First-principles data

When Mn2Fe2Ni2GaAl in P-4m2 is calculated with r²SCAN, the Mn-3d N(E_F) per eV per Mn atom is 0.51, the Fe-3d N(E_F) per eV per Fe atom is 0.98, the Ni-3d N(E_F) per eV per Ni atom is 0.37, the Ga-4s N(E_F) per eV per Ga atom is 0.026, the Ga-4p N(E_F) per eV per Ga atom is 0.23 and the Al-3p N(E_F) per eV per Al atom is 0.22.
We ran r²SCAN on Gd3Pt2Tl3 in P-62m, no. 189 and found that its net magnetization is 0.00 μB/atom.
We ran r²SCAN on Y2In5Ga in Pbam and found that its second-order elastic constant C44 is 31.5 GPa, its second-order elastic constant C55 is 31.7 GPa and its second-order elastic constant C66 is 27.9 GPa.
We ran r2SCAN+rVV10 shifted to the HSE06 gap on Ag2HgGeTe2S2 in C2, no. 5 and found that its refractive index approximately perpendicular to (001) at a wavelength of 589 nm is 3.21, its refractive index along the b axis at 589 nm is 3.24 and its refractive index n at 9° from [100] (λ = 589 nm) is 3.67.